With B2GP-PLYP-D3(BJ)//ωB97X-D3(BJ), we obtain for the loss of C2H4 from Mo(C2H4)(CO)2 to give Mo(CO)2 in the gas phase (remark: not checked against measurements; a ground state's spin is unsure) a 0 K bond dissociation energy of 2.10 eV. With CCSD(T)//ωB97X-D3(BJ), we obtain for the gas-phase dissociation NiCl(NH2) → NiCl + NH2 (remark: not checked against measurements) a 0 K bond dissociation energy of 3.29 eV. Calculations on the loss of CO from Ir(CO)(NH3) to give Ir(NH3) in the gas phase with r2SCAN-D4//ωB97X-D3(BJ) (remark: not checked against measurements) yield a 0 K bond dissociation energy of 3.91 eV. Calculations on gas-phase TiF3 fragmenting into TiF2 and atomic fluorine with r2SCAN-D4//ωB97X-D3(BJ) (remark: not checked against measurements) yield a 0 K bond dissociation energy of 6.45 eV. Calculations on the gas-phase dissociation IrCp(C2H4)(CO) → IrCp(CO) + C2H4 with ωB97M-V//ωB97X-D3(BJ) (remark: not checked against measurements; a ground state's spin is unsure) yield a 0 K bond dissociation energy of 2.59 eV. Calculations on the gas-phase dissociation MoCl3(NEtMe) → MoCl2(NEtMe) + Cl with PBE0-D3(BJ)//ωB97X-D3(BJ) (remark: not checked against measurements) yield a 0 K bond dissociation energy of 3.44 eV. Calculations on gas-phase GaCl2I fragmenting into GaCl2 and atomic iodine with r2SCAN-D4//ωB97X-D3(BJ) (remark: not checked against measurements) yield a 0 K bond dissociation energy of 2.87 eV. With ωB97M-V//ωB97X-D3(BJ), we obtain for the gas-phase dissociation SiHMe(OEt) → SiMe(OEt) + H (remark: not checked against measurements) a 0 K bond dissociation energy of 2.13 eV. Calculations on the gas-phase dissociation CoCp(C2H4) → CoCp + C2H4 with r2SCAN-D4//ωB97X-D3(BJ) (remark: not checked against measurements) yield a 0 K bond dissociation energy of 2.22 eV. Calculations on the loss of NH3 from HfF4(NH3) to give HfF4 in the gas phase with r2SCAN-D4//ωB97X-D3(BJ) (remark: not checked against measurements) yield a 0 K bond dissociation energy of 1.00 eV. With B2GP-PLYP-D3(BJ)//ωB97X-D3(BJ), we obtain for the gas-phase dissociation Hf(vinyl)(OMe)3 → Hf(OMe)3 + C2H3 (remark: not checked against measurements) a 0 K bond dissociation energy of 3.77 eV. Calculations on the gas-phase dissociation Hf(vinyl)Cl3 → Hf(vinyl)Cl2 + Cl with ωB97M-V//ωB97X-D3(BJ) (remark: not checked against measurements) yield a 0 K bond dissociation energy of 5.24 eV.